First-principles data

Task: estimate the PET-OMat-S (machine-learned potential) result for W₂Ir₃Co₃ in P6̄m2 (biaxial ε∥ = +0.75%, (112̄0) plane).
Answer: energy relative to the unstrained cell 2.696 meV/atom and mean in-plane stress, positive in tension 4.296 GPa

Task: estimate the HSE12s result for HfPtGe in Pnma (biaxial ε∥ = +1.5%, (010) plane).
Answer: energy relative to the unstrained cell 6.897 meV/atom and mean in-plane stress, positive in tension 4.299 GPa

Task: estimate the MACE-MPA-0+D3(BJ) (machine-learned potential) result for CdHg₃S₄ in P4̄3m (biaxial ε∥ = +3%, (110) plane).
Answer: energy relative to the unstrained cell 11.31 meV/atom and mean in-plane stress, positive in tension 2.352 GPa

Task: estimate the SevenNet-0 (machine-learned potential) result for Sc₃Pt₂Ga in Immm (biaxial ε∥ = -1%, (010) plane).
Answer: energy relative to the unstrained cell 1.202 meV/atom and mean in-plane stress, positive in tension -1.043 GPa

Q: What does DFT (PBEsol) give for K₂TaNbO₆ in Cm (+2% axial strain in the [001] direction)?
A: The energy relative to the unstrained cell is 1.636 meV/atom and the uniaxial stress, positive in tension is 2.178 GPa.

Task: estimate the DFT (r2SCAN) result for LaHgSbS in R3̄m (biaxial ε∥ = -3.6%, (0001) plane).
Answer: energy relative to the unstrained cell 30.11 meV/atom and mean in-plane stress, positive in tension -4.687 GPa

Task: estimate the PET-MAD-S 1.6+D3(BJ) (machine-learned potential) result for TiSn₃SSe₇ in P3m1 (biaxial ε∥ = -1.5%, (0001) plane).
Answer: energy relative to the unstrained cell 4.896 meV/atom and mean in-plane stress, positive in tension -2.162 GPa

Q: What does DFT (PBEsol) give for Sc4As2Se3 in C2/m (+3% uniaxial strain along [010])?
A: The energy relative to the unstrained cell is 5.505 meV/atom and the uniaxial stress, positive in tension is 2.781 GPa.

Q: What does LAK give for δ-AuSn (+1.5% [0001] uniaxial strain, lateral dimensions fixed) (remark: doubtful)?
A: The energy relative to the unstrained cell is 1.650 meV/atom.

Task: estimate the MACE-MPA-0 (machine-learned potential) result for hafnon (HfSiO₄) ((001) plane strained biaxially by +1%, remaining dimensions unchanged).
Answer: energy relative to the unstrained cell 3.041 meV/atom and mean in-plane stress, positive in tension 4.257 GPa

Task: estimate the MACE-MPA-0 (machine-learned potential) result for KNaZn₃O₄ in Cm ((001) plane strained biaxially by +2.25%, remaining dimensions unchanged).
Answer: energy relative to the unstrained cell 7.059 meV/atom and mean in-plane stress, positive in tension 3.392 GPa

Q: What does PET-MAD-S 1.6+D3(BJ) (machine-learned potential) give for Hf₂Sn₃S₂Se₈ in P3m1 (biaxial ε∥ = +3%, (0001) plane)?
A: The energy relative to the unstrained cell is 18.21 meV/atom and the mean in-plane stress, positive in tension is 3.704 GPa.

Task: estimate the PET-OMat-S (machine-learned potential) result for Heusler MnCo₂Si in Fm3̄m (biaxial ε∥ = +2%, (111) plane).
Answer: energy relative to the unstrained cell 11.67 meV/atom and mean in-plane stress, positive in tension 8.169 GPa

Task: estimate the MACE-MPA-0 (machine-learned potential) result for In₃Ga₄Sb₄As₃ in R3m (biaxial ε∥ = +2.4%, (0001) plane).
Answer: energy relative to the unstrained cell 9.824 meV/atom and mean in-plane stress, positive in tension 2.156 GPa

Task: estimate the DFT (PBEsol) result for Cs₂PbTe₂ in Ibam ((001) plane strained biaxially by +2.4%, remaining dimensions unchanged).
Answer: energy relative to the unstrained cell 5.178 meV/atom and mean in-plane stress, positive in tension 0.671 GPa

Q: What does MACE-MPA-0 (machine-learned potential) give for cubic double perovskite Ba₂FeMoO₆ ((110) plane strained biaxially by -2.4%, remaining dimensions unchanged)?
A: The energy relative to the unstrained cell is 15.28 meV/atom and the mean in-plane stress, positive in tension is -7.963 GPa.

Task: estimate the DFT (r2SCAN) result for YAu₂GaAl in P4/nmm (biaxial ε∥ = -1.6%, (001) plane) (remark: doubtful).
Answer: energy relative to the unstrained cell 3.818 meV/atom

Q: What does PET-MAD-S 1.6 (machine-learned potential) give for Mg5ZnSe3Te3 in P3m1 (-0.75% biaxial strain in the (11-20) plane)?
A: The energy relative to the unstrained cell is 0.721 meV/atom and the mean in-plane stress, positive in tension is -0.512 GPa.

Task: estimate the DFT (PBEsol) result for Sr₃Al₃Si₂SbO₁₄ in P321 (biaxial ε∥ = -1.5%, (0001) plane).
Answer: energy relative to the unstrained cell 3.508 meV/atom and mean in-plane stress, positive in tension -2.749 GPa

Q: What does DFT (PBEsol) give for orthorhombic BeSiN₂ in Pna2₁ (-2.4% [010] uniaxial strain, lateral dimensions fixed)?
A: The energy relative to the unstrained cell is 7.469 meV/atom and the uniaxial stress, positive in tension is -11.98 GPa.

Task: estimate the DFT (r2SCAN) result for stannite Cu₂HgGeS₄ in I4̄2m ((110) plane strained biaxially by -3%, remaining dimensions unchanged).
Answer: energy relative to the unstrained cell 21.21 meV/atom and mean in-plane stress, positive in tension -6.077 GPa

Q: What does vdW-DF-C09 give for SnGeBi₄Te₈ in Cm (-1.5% axial strain in the [010] direction)?
A: The energy relative to the unstrained cell is 1.159 meV/atom and the uniaxial stress, positive in tension is -0.743 GPa.

Q: What does PET-MAD-S 1.6 (machine-learned potential) give for Ga₅AlP₂As₄ in Pmm2 ([010]–[001] shear strain: +5.4%)?
A: The energy relative to the unstrained cell is 11.59 meV/atom and the shear stress is 3.096 GPa.

Task: estimate the MACE-MPA-0 (machine-learned potential) result for Mg₂V₃O₈ in C2/m (biaxial ε∥ = +3%, (001) plane).
Answer: energy relative to the unstrained cell 7.102 meV/atom and mean in-plane stress, positive in tension 3.474 GPa